Computed values

Crystal  Case  Functional  Remark  Result
an O vacancy holding one H in amorphous In-W-Zn oxide (In:W:Zn = 3:1:2)  Fermi level at the conduction band minimum, against ½O2 and ½H2  HSE06 (relaxed in HSE06)  a learned potential made the glass; not checked against measurements; single trapped electrons weren't searched, and may be lower in hybrids  standard deviation over sites of the formation energy (charge +1) 0.25 eV
oxygen vacancy (V_O) in amorphous indium antimony oxide with In:Sb = 5:1  E<sub>F</sub> = E<sub>CBM</sub>, μ = ½E(O<sub>2</sub>)  DD-PBE0  a learned potential made the glass; not checked against measurements  standard deviation over sites of the formation energy (charge +2) 0.65 eV
H interstitial in amorphous SnO<sub>2</sub>  E<sub>F</sub> = E<sub>CBM</sub>, μ = ½E(H<sub>2</sub>)  HISS  a learned potential made the glass; not checked against measurements  standard deviation over sites of the formation energy (charge +1) 0.33 eV; standard deviation over sites of the formation energy (charge -1, counting only the hydride at -1) 0.62 eV
oxygen vacancy containing two hydrogen atoms, low-density amorphous InGaZnO<sub>4</sub>, 4.75 g/cc  n-type limit (E<sub>F</sub> at the CBM), references ½O<sub>2</sub> and ½H<sub>2</sub>  HISS  a learned potential made the glass; not checked against measurements  standard deviation over sites of the formation energy (charge 0) 0.49 eV
an O vacancy in amorphous In-Hf oxide (In:Hf = 5:1)  Fermi level at the conduction band minimum, against ½O2  r2SCAN meta-GGA  a learned potential made the glass; not checked against measurements; some of its traps are shallow in r2SCAN, and may ionise in a larger cell  standard deviation over sites of the formation energy (charge 0) 0.48 eV
F interstitial in amorphous Ga-Zn-O (Ga:Zn = 1:1)  E<sub>F</sub> = E<sub>CBM</sub>, μ = ½E(F<sub>2</sub>)  DD-PBE0  a learned potential made the glass; not checked against measurements  standard deviation over sites of the formation energy (charge -1) 0.32 eV
interstitial H atom in amorphous InGaSnZnO of composition In:Ga:Sn:Zn = 2:1:1:2  E<sub>F</sub> = E<sub>CBM</sub>, μ = ½E(H<sub>2</sub>)  HSE06 (relaxed in HSE06)  a learned potential made the glass; not checked against measurements; some of its traps are shallow in r2SCAN, and may ionise in a larger cell  standard deviation over sites of the formation energy (charge -1) 0.49 eV
substitutional fluorine impurity (F_O) in amorphous In-Ga-Zn-O of composition In:Ga:Zn = 1:3:2  n-type limit (E<sub>F</sub> at the CBM), references ½F<sub>2</sub> and ½O<sub>2</sub>  r2SCAN meta-GGA  a learned potential made the glass; not checked against measurements  standard deviation over sites of the formation energy (charge +1) 0.39 eV
H_O in a-InYO (In:Y = 5:1)  n-type limit (E<sub>F</sub> at the CBM), references ½O<sub>2</sub> and ½H<sub>2</sub>  HSE06 hybrid DFT  a learned potential made the glass; not checked against measurements  standard deviation over sites of the formation energy (charge +1) 0.22 eV
F on O's site in amorphous In-Zn oxide (In:Zn = 1:5)  Fermi level at the conduction band minimum, against ½F2 and ½O2  DD-PBE0  a learned potential made the glass; not checked against measurements  standard deviation over sites of the formation energy (charge +1) 0.43 eV
interstitial O in a non-crystalline In-Ga-Zn mixed oxide (In:Ga:Zn = 4:1:1 by moles of metal)  E<sub>F</sub> = E<sub>CBM</sub>, μ = ½E(O<sub>2</sub>)  DD-PBE0  a learned potential made the glass; not checked against measurements, and a related check on crystals missed  standard deviation over sites of the formation energy (charge 0) 0.24 eV; standard deviation over sites of the formation energy (charge -2) 0.32 eV
oxygen vacancy (V_O) in amorphous indium silicon oxide with In:Si = 14:1  E<sub>F</sub> = E<sub>CBM</sub>, μ = ½E(O<sub>2</sub>)  HSE06 (relaxed in HSE06)  a learned potential made the glass; not checked against measurements; some of its traps are shallow in r2SCAN, and may ionise in a larger cell  standard deviation over sites of the formation energy (charge 0) 0.66 eV